Simulation summary

[PBEsol] CaMgPd2Al2 in P-3m1: formation energy = -0.7 eV/atom
[PET-OMat-S+D3(BJ) (machine-learned potential)] BaLi₂Te₂ in P3̄m1: formation energy = -1.3 eV/atom
[PBEsol] NTaW in P4/nmm (remark: without LO-TO splitting): highest-frequency Γ mode without LO–TO splitting = 605 1/cm
[SG4] As₄Ga₃In₂N in R3m: atomic volume = 22 Å3/atom
[PET-OMat-S (machine-learned potential)] ordered Si₀.₅Ge₀.₅ in P6̄m2, +2.4% shear strain between [0001] and [11-20]: E(ε) − E(0) = 1.842 meV/atom, τ = 1.114 GPa
[PBEsol] CNNb₂Ta₂ in Pm, on the lattice of Ta2V2CN: resistivity ρ at 300 K = 12 μΩ cm
[r²SCAN+D3(BJ)-ATM] Br₂I₂LaO₄Y₃ in I4mm: electron band mass = 1.73 m0
[HSE06] Ba₃Hf₂O₉Sn in P3̄m1, on the lattice of Ba3Ti2SnO9: theoretical band gap = 6.2 eV
[SevenNet-l3i5 (machine-learned potential)] BaO₈PdV₂ in P3̄, +1% biaxial strain in the (11-20) plane: E(ε) − E(0) = 0.713 meV/atom, average in-plane stress (σxx + σyy)/2 (tensile > 0) = 0.731 GPa
[mBEEF] Co₂FeNi₅ in P2/m: total magnetic moment per atom = 1.2 μB per atom
[WC] NaLiSrSe2 in P3m1: mixing enthalpy with respect to P3̄m1 Li₂SrSe₂ and P3̄m1 Na₂SrSe₂ = 25.31 meV/atom
[LDA] Mg₂Y in I4/mmm: Debye temperature (elastic) = 325.4 K